Calculated properties

Formula & System & Functional & Remark & O 1s XPS binding energy shift (initial-state approximation) referenced to the mean of all O sites in the defect-free film [eV] & Defect-induced initial-state shift in the O 1s binding energy of the same atom [eV] \\
\hline
amorphous In-Ga-Zn oxide (In:Ga:Zn = 2:3:1) & O atom (bonded to 2 In and 2 Zn; 3.16 Å from the defect) at an O vacancy (charge +2; the missing O was bonded to 2 Ga and 1 Zn; nearest metals Ga at 1.7 Å, Ga at 2.3 Å, Zn at 2.5 Å, Ga at 3.4 Å and Zn at 3.7 Å) & r²SCAN & not checked against measurements; a learned potential made the glass; includes a lasting rearrangement of the glass; without the cell's charged background, about 0.2 eV higher per unit of positive charge; with the core hole its sign may differ & -0.16 & 0.12 \\
In-Ga-O in the amorphous phase (In:Ga at. ratio 2:1) & O atom (bonded to 1 In and 2 Ga; 2.28 Å from the defect) at interstitial H (charge -1; as a hydroxyl; nearest metals In at 2.5 Å, In at 2.6 Å, In at 2.7 Å, Ga at 2.8 Å and Ga at 3.1 Å) & r²SCAN & not checked against measurements; a learned potential made the glass; metals trap two of the electrons, and in HSE06 such forms are almost never as stable as charge +1; includes a lasting rearrangement of the glass; without the cell's charged background, about 0.2 eV higher per unit of positive charge; with the core hole its sign may differ & -0.03 & 0.29 \\
a-InGaZnO$_4$ at a low density of 4.75 g/cm³ & O atom (bonded to 2 In, 1 Ga and 1 Zn; 3.48 Å from the defect) at interstitial H (charge +1; as a hydroxyl; nearest metals Ga at 2.4 Å, Zn at 2.6 Å, In at 2.7 Å, Ga at 3.2 Å and Zn at 3.3 Å) & r²SCAN & not checked against measurements; a learned potential made the glass; includes a lasting rearrangement of the glass; without the cell's charged background, about 0.2 eV higher per unit of positive charge; with the core hole its sign may differ & -0.16 & -0.11 \\
amorphous Ga-Zn oxide (Ga:Zn = 1:5) & O atom (bonded to 4 Zn; 3.54 Å from the defect) at an O vacancy holding one H (charge -1; as H on metal; the missing O was bonded to 4 Zn; nearest metals Zn at 1.6 Å, Zn at 1.7 Å, Zn at 1.7 Å, Zn at 2.2 Å and Zn at 3.5 Å) & r²SCAN & not checked against measurements; a learned potential made the glass; metals trap two of the electrons, and in HSE06 such forms are almost never as stable as charge +1; without the cell's charged background, about 0.2 eV higher per unit of positive charge; with the core hole its sign may differ & 0.01 & -0.15 \\